DFT results

non-crystalline InGaZnO4, Ga atom (neighbours O at 1.81, 1.88, 1.90 and 2.16 Å; nearest metal Zn at 2.98 Å; 2.13 Å from the defect) at an O vacancy with one H 3.5 Å away (charge 0; as H on metal; the missing O was bonded to 1 In, 1 Ga and 2 Zn; the metals nearest to the vacant site are Zn at 1.6 Å, Ga at 2.1 Å, Zn at 2.2 Å, Zn at 2.2 Å and Zn at 3.6 Å) | DFT (r2SCAN) (remark: a learned potential made the glass; this form is never the stable one in HSE06) | local s spin magnetization inside the PAW sphere: 0.012 electrons | p component of the local spin magnetization in the PAW sphere: 0.042 electrons | d-orbital spin population in the atom's PAW sphere: 0.014 electrons